Simulation summary

InBN<sub>2</sub> (R3m, rhombohedral) | DFT-PBEsol (remark: doubtful: it includes the strain energy of another functional's geometry) | heat of formation 0.02 eV per atom
PbLaFeTiO<sub>6</sub> (F-43m, cubic) | DFT-PBEsol (remark: doubtful) | heat of formation -2.42 eV per atom
CHf2O6 (C2) | revPBE | heat of formation -2.39 eV per atom
CoNi<sub>3</sub>B<sub>2</sub> (Fmm2, orthorhombic) | PET-OMat-S (machine-learned potential) | heat of formation -0.26 eV per atom
WMoSe2Te2 (P3m1) | DFT (LDA) | heat of formation -0.40 eV per atom
GeSc<sub>2</sub>SeTe<sub>3</sub>, sheet | DFT (r2SCAN) (remark: doubtful: it includes the strain energy of another functional's geometry) | heat of formation -1.10 eV per atom
Sn<sub>2</sub>GeC<sub>5</sub> (Pmm2, orthorhombic) | PET-OMAD-S (machine-learned potential) | heat of formation 0.72 eV per atom
Co<sub>2</sub>AlNi (P-6m2, hexagonal) | DFT-PBE | heat of formation -0.06 eV per atom